Calculated properties

We ran DD-r2SCAN + one-dimensional multiphonon theory with HSE06 coupling on a P–vacancy defect pair (P_N–V_Ga) in GaN (spin magnetic moments of 0 and 1 μB in charge states -1 and -2, respectively) (remark: the same atoms are lower as another defect; a lower electronic state was found; such values missed their lab check badly, and real capture can be far faster) and found that its direct multiphonon capture cross-section at 300 K (electron capture at charge -1) is 2.3e-18 cm².
When orthorhombic LuAlSi (Cmcm) is calculated with TASK (remark: not checked against measurements), the Fermi surface area summed over both spins is 16.0 Å⁻², the mean Fermi velocity is 8.47 ×10⁵ m/s and the density of states at the Fermi level is 0.233 states/(eV atom).
We ran DD-PBE0 on hydrogen interstitial (H_i) in a-In-Sn-Zn-O with In:Sn:Zn = 3:1:2 (EF at the CBM, referenced to ½H2) (remark: a learned potential made the glass; the activation energy is too high, to judge by measurements on In-Ga-Zn oxides) and found that its standard deviation over samples of the lowest formation energy plus long-range migration barrier (charge +1) is 0.11 eV.
When a Si atom (in C6H16NSi; bonded to 2 H and N, and to O of the surface) of reacted SiH3(NiPr2) (split into C6H16NSi (on Hf and O) and H (on Hf)) on bare (001) surface of monoclinic HfO2 (adsorbate coverage of 0.95 per nm²) is calculated with PBEsol ΔSCF on r2SCAN+rVV10 geometries (remark: not checked against measurements; the surface is metastable, as it has a lower form; other products may be lower), the core-level Si 2p3/2 binding-energy shift (relative to Si bonded to 3 H and N in gaseous SiH3(NiPr2)) is 0.64 eV.
When thermal ALD of NiSi on Ni/Si-terminated NiSi(010) (axes b < a < c) from Ni(CH2CHCH2)Cp, then SiH2I2 (doses: 10 Pa for 2 s then 100 Pa for 10 s, with 5 s purges) is calculated with a mean-field microkinetic model on optB88-vdW//rev-vdW-DF2 (worse than guessing on published processes) (remark: this model missed its lab check; growth from the precursor alone may be false; the precursor already loosens a ligand as it lands; the model has no sink for the precursor's carbon, so any that stays limits growth; some by-products' volatility is assumed; saturation is unsure, as dense layers rebuild the surface; unlimited, CVD-like growth from an endless supply of gas, off the film's composition, with solid C favoured; the amount may depend on the film's assumed reach), the net Ni growth per cycle (400 °C) is 53 atoms/nm² and the net Si growth per cycle (400 °C) is 100 atoms/nm².
When an O atom (bonded to 4 In; to 3 In without the defect; 2.74 Å from the defect) at an O vacancy with one H 2.5 Å away (charge -1; as H on metal; the missing O was bonded to 2 In and 1 Ga; the metals nearest to the vacant site are In at 1.4 Å, Ga at 1.6 Å, In at 2.2 Å, In at 3.2 Å and In at 3.5 Å) in amorphous In-Ga-Zn oxide (In:Ga:Zn = 10:1:1) is calculated with r2SCAN meta-GGA (remark: not checked against measurements; a learned potential made the glass; metals trap two of the electrons, and in HSE06 such forms are almost never as stable as charge +1; without the cell's charged background, about 0.2 eV higher per unit of positive charge; with the core hole its sign may differ), the initial-state O 1s binding-energy shift (relative to its element's mean in the defect-free film) is 0.23 eV and the initial-state O 1s binding-energy shift (relative to the same atom without the defect) is 0.39 eV.
We ran RPBE on rescaled rev-vdW-DF2 geometries on outward diffusion of B at the Sc-terminated ScSi(010) surface (axes c < a < b, 1.7 B atoms/nm², from its most stable site 2.15 to 4.3 Å deep to that up to 2.15 Å deep) (remark: not checked against measurements; run without spin, though it may be magnetic; the saddle leads to a state with a displaced host atom; not the effective barrier, as the route passes a lower minimum that would trap the atom) and found that its energy of the saddle point relative to the starting site (without zero-point energy) is 1.05 eV.
When the reaction Ga(C2H5)3(g) → Ga(C2H5)2* + C2H5* (dissociative adsorption; Ga(C2H5)2 goes to the In adatom and C2H5 to the In rest atom) at an adatom and the nearest rest atom (bare In and bare In) on clean InN(0001)-2×2 with In adatoms (1.30 nm² cell) is calculated with transition-state theory on HSE06-D3(BJ)//r2SCAN+rVV10 (remark: r2SCAN+rVV10 missed its lab check on barriers; a barrierless path may exist; a lower path may exist), the log10 of the rate constant of crossing the barrier in s⁻¹ (from the adsorbed state, 400 °C) is 11.2, the log10 of the rate constant of crossing the barrier in s⁻¹ (from the adsorbed state, 550 °C) is 11.5 and the log10 of the rate constant of crossing the barrier in s⁻¹ (from the adsorbed state, 700 °C) is 11.7.
When an ordered monolayer of the carboxylic acid C13H26O2 (R-COOH → RCOO* + ½ H2, R = dodecyl) on bare CoSi2(111), ending in a Si-Co-Si trilayer (5.47 molecules per square nanometre, with 2 in the computational cell) is calculated with BEEF-vdW on rev-vdW-DF2 geometries (remark: this kind of calculation missed its lab check; such changes were mostly too negative; includes a rearrangement of the surface), the change in work function on coating is -1.88 eV.
When a substitutional In atom in cubic diamond (C) (spin magnetic moments of 2 and 1 μB in charge states +1 and 0, respectively) is calculated with DD-r2SCAN (remark: such values missed their lab check), the emission width at 0 K (electron capture at charge +1) is 0.30 eV.
We ran transition-state theory on rev-vdW-DF2//r2SCAN+rVV10 on the reaction H2 → H* + H* (dissociative adsorption) on Au(111) surface, no adsorbates or surface termination groups (slab model with a 1.16 nm² lateral cell) (remark: r2SCAN+rVV10 missed its lab check on barriers) and found that its log10 of the rate of crossing the barrier in s⁻¹ (from the gas at 1 Torr, per free site, 100 °C) is -7.2, its log10 of the rate of crossing the barrier in s⁻¹ (from the gas at 1 Torr, per free site, 200 °C) is -4.7, its log10 of the rate of crossing the barrier in s⁻¹ (from the gas at 1 Torr, per free site, 300 °C) is -3.1 and its log10 of the rate of crossing the barrier in s⁻¹ (from the gas at 1 Torr, per free site, 400 °C) is -2.0.
We ran r2SCAN ΔSCF on r2SCAN+rVV10 geometries on an O atom (in C2H6O2Sb; bonded to H and Sb; accepting an H bond from O, donating an H bond to O) of the adsorbed product of the step O-Sb(OEt)2* + H2O → O-Sb(OH)(OEt)* + EtOH (earlier: Sb(OEt)3 binds at O-H and loses OEt as EtOH) on hydroxylated α-cristobalite SiO2(101) (single silanols, 4.9 OH/nm²) (adsorbate coverage of 0.61 per nm²) (remark: not checked against measurements; the product may have lower forms) and found that its initial-state part of the O 1s shift (relative to O bonded to 2 H in gaseous H2O) is 0.74 eV.
When a 2-QL In2S3 film (α-In2Se3 prototype) with AcBbA–BcCaB stacking and a tetrahedral–tetrahedral interface (vertical pressure Pz = 2 GPa, site labels in bottom-up order, uppercase anions) is calculated with rev-vdW-DF2 (remark: not checked against measurements; a layer's own planes slip at some shifts, so it may keep its form only by symmetry), the valence band maximum relative to the vacuum above is -7.204 eV and the conduction band minimum relative to the vacuum above is -6.296 eV.
We ran r2SCAN meta-GGA on cleavage through a sheet of Sn on Ir sites in the (111) plane of Ir (Fm-3m) (3.91 Sn per nm² or 1 per 4 primitive cells of the plane, neutral cell, cut between atomic planes 2.22 Å apart) and found that its rigid separation energy (rigidly separated, far apart) is 4.349 J/m².
When the gas-phase dissociative ionization e⁻ + TaCl4(NMe2) → TaCl4 + NMe2⁺ (rearranged) + 2 e⁻ is calculated with PBE0-D3(BJ)//ωB97X-D3(BJ) (remark: not checked against measurements), the thermochemical threshold energy at 0 K is 9.05 eV.
We ran RPBE//rev-vdW-DF2 on the reaction CH3CH(CH3)OH* → CH3C(CH3)OH* + H* on Mo(110) with 1.1 toluene per nm² preadsorbed (slab area 1.75 × 10⁻¹⁴ cm² per cell) (remark: any barrier to entering the layer is left out) and found that its energy of the transition state relative to the gas-phase reactant is 1.11 eV.
When C_i near the interface of nitrided SiO2 with polar-face 4H-SiC (0.6 Å into the amorphous SiO2 from interface 2, the C face, (000-1), of 4H-SiC against nitrided SiO2, bonded to 1 C + 3 Si at charge +2, bonded to 1 C + 2 Si at charge -4) is calculated with HSE06 hybrid DFT (remark: one site in one model; its rebonding leaves an atom further out short of a bond; the defect moves or rebonds away from this site), the net spin moment (charge state -3) is 1 μB, the length of the C atom's shortest bond, to C (charge state -3) is 1.431 Å, the intrinsic atomic orbital (IAO) charge of the C atom (charge state -3) is -0.83 e and the largest Hirshfeld spin of one atom, on C (charge state -3) is 0.30 μB.
When the reaction Bi(CH3)3(g) → Bi(CH3)2* + CH3* (dissociative adsorption) at the two atoms of one dimer (bare As and bare As) on clean GaAs(001)-c(4×4)β surface (the block's central dimer, A_cell = 1.28 nm²) is calculated with HSE06-D3(BJ)//r2SCAN+rVV10 (remark: r2SCAN+rVV10 missed its lab check on barriers), the activation barrier (from the adsorbed state) is 2.01 eV, the transition-state energy (relative to the separated reactants) is 1.36 eV, the reverse barrier is 2.59 eV and the overall barrier (largest rise from any state to a later one) is 2.01 eV.
We ran rev-vdW-DF2 on the reaction HCOOH* → HCOO* + H* on Ru(0001) precovered with 3.1 Me-amd per nm² (1.59 nm² cell, Me-amd: N,N'-dimethylacetamidinate) and found that its O-H distance in the transition state (breaking bond) is 1.22 Å, its magnitude of the transition state's imaginary frequency (rigid slab) is 912 cm-1, its net Bader charge on the adsorbate in the transition state is -0.36 e and its zero-point correction to the forward barrier is -0.15 eV.
When an Ni atom dissolved interstitially in amorphous TiSi2O6 (charge 0 e, most stable site in each amorphous cell, cell-averaged) is calculated with DD-PBE0 on r2SCAN geometries (remark: not checked against measurements; a learned potential made the glass; an electronic state is unsure), the solution energy (against a free Ni atom) is -1.24 eV.
We ran r2SCAN molecular dynamics on one impact of a neutral 25 eV Kr atom on monolayer of MoS2 (incident along the normal, on a line that passes 1.44 Å from S at the top and 1.89 Å from S at the top, slab at 0 K, depths below the host's highest atom, negative above it) (remark: one trajectory, not a mean) and found that its gain in potential energy (at 395.8 fs) is 8.52 eV.
When the cleavage of the Zr–O bond by aqueous F⁻ in the Zr(OH)F2-OZr(OH)3 cluster model of ZrO2 (3 added explicit waters, c(etchant) = 1 mol/L, via initial addition of the new group to the metal) is calculated with LC-ωPBE-D3(BJ)/SMD//B3LYP-D4 (remark: this method missed its lab check; includes the metal's uptake of water; the metal may hold too few waters; forms with a further bridge, which can be much lower, were left out), the Gibbs energy of the reactant complex relative to the separated reactants (25 °C) is -59.0 kJ/mol, the Gibbs energy of the first transition state relative to the separated reactants (Zr-F forms and H transfer, 25 °C) is -42.4 kJ/mol, the Gibbs energy of the first intermediate relative to the separated reactants (with the bond whole and a new group other than water on the metal, 25 °C) is -109.1 kJ/mol, the Gibbs energy of the second transition state relative to the separated reactants (H transfer, 25 °C) is -70.1 kJ/mol, the Gibbs energy of the second intermediate relative to the separated reactants (with the bond whole and a new group other than water on the metal, 25 °C) is -128.3 kJ/mol and the Gibbs energy of the third transition state relative to the separated reactants (Zr-O breaks, 25 °C) is -61.8 kJ/mol.
When H2 adsorbed at 11.5 H nm⁻² precoverage on the Ni-terminated δ-Ni2Si(100) surface (axes b<a<c) (slab area 1.05 × 10⁻¹⁴ cm² per cell) is calculated with rev-vdW-DF2, the shortest bond from adsorbate H to surface Ni is 1.64 Å and the H-H bond length within the adsorbate is 0.84 Å.
When a Zn atom (bonded to 4 O; 2.02 Å from the defect) at an O vacancy (charge +2; the missing O was bonded to 1 In and 2 Zn; nearest metals Zn at 2.0 Å, Zn at 2.4 Å, In at 2.7 Å, Ga at 3.1 Å and Ga at 3.5 Å) in In-Ga-Zn oxide (amorphous, 1:1:2 metal atomic ratio) is calculated with HSE06 on r2SCAN geometries (remark: such values missed their lab check; a learned potential made the glass), the quadrupole coupling C_Q of ⁶⁷Zn is 22.3 MHz.